Computed values

PET-OMat-S (machine-learned potential) run on Pd₅NiTa₄ [Cmmm, no. 65] finished: volume = 15.7 Å³/atom